Task: estimate the r²SCAN+rVV10 result for an adsorbed Zn monomer on clean θ-TaN(0001) (Ta-terminated) (remark: this method missed its lab check on metal adatoms; the program warned about an electronic state; the slab's magnetism may be an artefact).
Answer: E$_b$ of the adatom relative to the free atom (negative = bound) -2.265 eV

Task: estimate the r²SCAN+rVV10 result for a single Rh adatom on Ru(0001) (remark: this method missed its lab check on metal adatoms).
Answer: E$_b$ of the adatom relative to the free atom (negative = bound) -4.908 eV

Q: What does r²SCAN+rVV10 give for a single Cu adatom on one layer of pseudomorphic Ir on Cu(111) (remark: this method missed its lab check on metal adatoms; probably depends on the cell's size; the added element's arrangement is assumed)?
A: The E$_b$ of the adatom relative to the free atom (negative = bound) is -3.881 eV.

Task: estimate the DFT-PBEsol result for a single rhodium adatom on Rh(111) under a 3% biaxial compressive strain (remark: the same calculation in r2SCAN+rVV10 missed its lab check on metal adatoms).
Answer: E$_b$ of the adatom relative to the free atom (negative = bound) -4.939 eV

Task: estimate the DFT-PBEsol result for a single Ta adatom on W(110) (remark: the same calculation in r2SCAN+rVV10 missed its lab check on metal adatoms).
Answer: E$_b$ of the adatom relative to the free atom (negative = bound) -8.028 eV

Task: estimate the RPBE result for a single adatom of Mo on Co(0001) with one quarter of its top-layer sites taken by Bi (remark: the same calculation in r2SCAN+rVV10 missed its lab check on metal adatoms; the adatom is metastable, as it's lower once it enters or rearranges the surface; the added element's arrangement is assumed).
Answer: E$_b$ of the adatom relative to the free atom (negative = bound) -3.016 eV

Task: estimate the rev-vdW-DF2 result for Mn/W$_2$N(001) (single adatom, clean surface, tetragonal β-Mo$_2$N structure type) (remark: the same calculation in r2SCAN+rVV10 missed its lab check on metal adatoms; the adatom is metastable, as it's lower once it enters or rearranges the surface; the surface is metastable, as it has a lower form).
Answer: E$_b$ of the adatom relative to the free atom (negative = bound) -3.255 eV

Task: estimate the HSE06+D3(BJ)//r²SCAN+rVV10 result for Ag/Cl/Si(100)-(2×1) (single Ag adatom, one Cl per dimer atom) (remark: the same calculation in r2SCAN+rVV10 missed its lab check on metal adatoms; may depend on the cell and k-mesh).
Answer: E$_b$ of the adatom relative to the free atom (negative = bound) -1.372 eV

Q: What does RPBE give for a single Mo adatom on the Mo_0.75Ge_0.25 surface alloy on Mo(110) (alloyed in the top layer only) (remark: the same calculation in r2SCAN+rVV10 missed its lab check on metal adatoms; the added element's arrangement is assumed)?
A: The E$_b$ of the adatom relative to the free atom (negative = bound) is -3.992 eV.

Task: estimate the RPBE result for a single Ru adatom on Ta(110) with Sb in a quarter of its top layer (remark: the same calculation in r2SCAN+rVV10 missed its lab check on metal adatoms; probably depends on the cell's size; the added element's arrangement is assumed).
Answer: E$_b$ of the adatom relative to the free atom (negative = bound) -5.931 eV

Task: estimate the r²SCAN+rVV10 result for a single Co adatom on 4H-SiC(0001), with one H on each top Si atom (remark: this method missed its lab check on metal adatoms).
Answer: E$_b$ of the adatom relative to the free atom (negative = bound) -2.375 eV

Task: estimate the DFT-PBEsol result for an Al adatom on Ag(111) (remark: the same calculation in r2SCAN+rVV10 missed its lab check on metal adatoms).
Answer: E$_b$ of the adatom relative to the free atom (negative = bound) -2.897 eV